{"formula": "ZrCu4Al2", "sg": "I4/mmm", "xc": "Meep, on r2SCAN", "wire-grid extinction ratio at 248 nm [dB]": 23.6, "wire-grid transmittance at 248 nm [%]": 47}
{"formula": "Gd2ZrO5", "sg": "Cmcm", "xc": "Meep, on r2SCAN with the gap of HSE06", "wire-grid extinction ratio at 248 nm [dB]": 0.2, "wire-grid transmittance at 248 nm [%]": 100}